Computed values

According to DFT (r2SCAN), Ba3La4Se9 (space group #146) (remark: doubtful) has a hole mass (harmonic mean over directions) of 1.871 m_e.
According to hybrid DFT (HSE06), SiV (space group #198) has a density of states within about 0.4 eV of the Fermi level of 0.353 states/eV per atom and a highest zone-centre vibration of the computed cell of 481.8 cm⁻¹.
According to optB88-vdW+SOC, cubic manganese hexafluorozirconate has a largest spin moment on one atom of 4.571 μB and a largest orbital moment on one atom, in size of 0.002 μB.
According to DFT (PBEsol), AlLa3Tl2 (space group #12) (remark: doubtful: it relaxed to a cell whose proportions differ from the given one's by over 8%) has a volume of 29 Å³ per atom.
According to r2SCAN+rVV10, β-krypton(II) fluoride (space group #136) (pressure: 1.5 GPa) has a volume of 18 Å³ per atom.
At the DFT (PBEsol) level, NiCo2Cd3 (space group P4/mmm) shows a magnetic moment of 0.3 μB per atom.
According to hybrid DFT (HSE06), kesterite-type Cu2GeTe4Zn (ε_biax = -0.5% in the (001) plane) has a calculated smallest direct gap of 0.868 eV, an energy relative to the unstrained cell of 0.303 meV/atom and a mean in-plane stress, positive in tension of -0.351 GPa.
At the GFN1-xTB (tight binding) level, Zr3SSe5 (space group P3m1) (at 2 GPa) (remark: doubtful: it relaxed to a cell whose proportions differ from the given one's by over 8%) shows a volume of 23 Å³ per atom.
According to HSEsol, ZrNbWPd (space group Immm) (-2% uniaxial strain along [010]) has a volume of 17 Å³ per atom.
At the LDA+U level, titanium(IV) oxide (space group #33) shows a calculated smallest direct gap of 3.673 eV. When TiO2 (anatase, I41/amd) is measured, the smallest direct gap is 3.5 eV.
According to DD-r2SCANH, BrLu3O4 (space group #123) (constrained to the La3O4Br lattice) has a calculated band gap of 4.4 eV.
According to DFT (r2SCAN), AgF6Te (space group #225) (remark: without LO-TO splitting) has a highest zone-center phonon of 462 cm⁻¹.
At the hybrid DFT (HSE06) level, Ga2Te3 (space group I41md) (+1.5% biaxial strain in the (001) plane, other dimensions held) shows a calculated smallest direct gap of 1.918 eV.
At the DFT (PBEsol) level, GaMn6Si3Sn2 (space group #65) shows a mean distance from Sn to its 12 nearest neighbours of 2.780 Å.
At the SCAN+rVV10 level, Ag2CdGeS2Te2 (space group Fmm2) shows a volume of 27 Å³ per atom.
According to SCAN, HfSi2Ta (space group #123) (constrained to the HfTaAl2 lattice) (remark: doubtful) has a mean Fermi velocity of 5.373 10⁵ m/s.